Q: What does PET-MAD-S 1.6 (machine-learned potential) give for monoclinic CaLa2Ru in #12?
A: The formation energy per atom is -0.24 eV/atom.